First-principles data

Calculations on V3FeAl2C2 in P3m1 (+1% biaxial strain in the (0001) plane) with DFT (PBEsol) yield a computed band gap of 0.00 eV.